DFT results

Task: estimate the DFT-r2SCAN result for LaY(AsO4)2 (space group I-4).
Answer: Pugh ratio (K/G) 2.42, speed of sound (longitudinal) 6.37 km/s, shear-wave speed cs 3.29 km/s, average speed of sound 3.68 km/s, θD 473 K and minimum lattice thermal conductivity κ_min 1.3 W/m·K

Q: What does DFT-r2SCAN give for B₆Fe₂Nd₅ (space group R3̄m, no. 166) (remark: metallic, and in good metals electrons carry most of the heat)?
A: The Pugh ratio (K/G) is 1.26, the speed of sound (longitudinal) is 4.76 km/s, the shear-wave speed cs is 2.95 km/s, the average speed of sound is 3.26 km/s, the θD is 381 K and the minimum lattice thermal conductivity κ_min is 0.92 W/m·K.

Q: What does DFT-r2SCAN give for Y6MnSn2S14 (space group P3)?
A: The Pugh ratio (K/G) is 2.07, the speed of sound (longitudinal) is 5.04 km/s, the shear-wave speed cs is 2.73 km/s, the average speed of sound is 3.05 km/s, the θD is 323 K and the minimum lattice thermal conductivity κ_min is 0.74 W/m·K.

Q: What does DFT-r2SCAN give for Sc3In2Ga (space group P4/mmm) (remark: metallic, and in good metals electrons carry most of the heat)?
A: The Pugh ratio (K/G) is 1.87, the speed of sound (longitudinal) is 4.75 km/s, the shear-wave speed cs is 2.65 km/s, the average speed of sound is 2.96 km/s, the θD is 319 K and the minimum lattice thermal conductivity κ_min is 0.73 W/m·K.

Task: estimate the r2SCAN+rVV10 result for CsI₂K₂ORb (space group I4mm, no. 107).
Answer: Pugh ratio (K/G) 3.03, speed of sound (longitudinal) 2.52 km/s, shear-wave speed cs 1.21 km/s, average speed of sound 1.36 km/s, θD 121 K and minimum lattice thermal conductivity κ_min 0.24 W/m·K

Q: What does DFT-r2SCAN give for Ba₂O₆RhSb (space group Fm3̄m, no. 225)?
A: The Pugh ratio (K/G) is 1.62, the speed of sound (longitudinal) is 6.26 km/s, the shear-wave speed cs is 3.65 km/s, the average speed of sound is 4.04 km/s, the θD is 507 K and the minimum lattice thermal conductivity κ_min is 1.3 W/m·K.

Q: What does DFT-r2SCAN give for BiF₆Li (space group R3̄, no. 148)?
A: The Pugh ratio (K/G) is 1.06, the speed of sound (longitudinal) is 2.95 km/s, the shear-wave speed cs is 1.91 km/s, the average speed of sound is 2.09 km/s, the θD is 264 K and the minimum lattice thermal conductivity κ_min is 0.67 W/m·K.

Task: estimate the DFT-r2SCAN result for Cs₃H₈Tc (space group I4̄2m, no. 121).
Answer: Pugh ratio (K/G) 2.46, speed of sound (longitudinal) 2.86 km/s, shear-wave speed cs 1.47 km/s, average speed of sound 1.64 km/s, θD 190 K and minimum lattice thermal conductivity κ_min 0.49 W/m·K

Q: What does r2SCAN+rVV10 give for Cd(CH₄N₂S)₂(SCN)₂ (space group P1̄, no. 2)?
A: The Pugh ratio (K/G) is 2.23, the speed of sound (longitudinal) is 3.91 km/s, the shear-wave speed cs is 2.07 km/s, the average speed of sound is 2.31 km/s, the θD is 296 K and the minimum lattice thermal conductivity κ_min is 0.83 W/m·K.

Task: estimate the DFT-r2SCAN result for La3In (space group P63/mmc) (remark: metallic, and in good metals electrons carry most of the heat).
Answer: Pugh ratio (K/G) 2.23, speed of sound (longitudinal) 2.99 km/s, shear-wave speed cs 1.58 km/s, average speed of sound 1.77 km/s, θD 164 K and minimum lattice thermal conductivity κ_min 0.33 W/m·K

Q: What does r2SCAN+rVV10 give for MoNb₂Se₆ (space group C2/m, no. 12) (remark: metallic, and in good metals electrons carry most of the heat)?
A: The Pugh ratio (K/G) is 1.81, the speed of sound (longitudinal) is 3.38 km/s, the shear-wave speed cs is 1.90 km/s, the average speed of sound is 2.12 km/s, the θD is 225 K and the minimum lattice thermal conductivity κ_min is 0.51 W/m·K.

Q: What does DFT-r2SCAN give for K₃O₃SV (space group P2₁/m, no. 11)?
A: The Pugh ratio (K/G) is 1.60, the speed of sound (longitudinal) is 4.25 km/s, the shear-wave speed cs is 2.48 km/s, the average speed of sound is 2.75 km/s, the θD is 299 K and the minimum lattice thermal conductivity κ_min is 0.68 W/m·K.

Task: estimate the DFT-r2SCAN result for CrFe₂Ni (space group I4/mmm, no. 139) (remark: metallic, and in good metals electrons carry most of the heat).
Answer: Pugh ratio (K/G) 1.72, speed of sound (longitudinal) 5.94 km/s, shear-wave speed cs 3.40 km/s, average speed of sound 3.78 km/s, θD 495 K and minimum lattice thermal conductivity κ_min 1.4 W/m·K

Q: What does DFT-r2SCAN give for Cu₂MgO₄ (space group I4₁/amd, no. 141)?
A: The Pugh ratio (K/G) is 2.81, the speed of sound (longitudinal) is 5.17 km/s, the shear-wave speed cs is 2.54 km/s, the average speed of sound is 2.85 km/s, the θD is 379 K and the minimum lattice thermal conductivity κ_min is 1.1 W/m·K.

Task: estimate the DFT-r2SCAN result for Co₃LaSi₂ (space group P6/mmm, no. 191) (remark: metallic, and in good metals electrons carry most of the heat).
Answer: Pugh ratio (K/G) 1.67, speed of sound (longitudinal) 6.39 km/s, shear-wave speed cs 3.69 km/s, average speed of sound 4.09 km/s, θD 503 K and minimum lattice thermal conductivity κ_min 1.3 W/m·K

Task: estimate the DFT-r2SCAN result for ordered Ge₀.₀₆₂₅Si₀.₉₃₇₅ (space group P1, no. 1).
Answer: Pugh ratio (K/G) 1.40, speed of sound (longitudinal) 8.59 km/s, shear-wave speed cs 5.19 km/s, average speed of sound 5.74 km/s, θD 626 K and minimum lattice thermal conductivity κ_min 1.4 W/m·K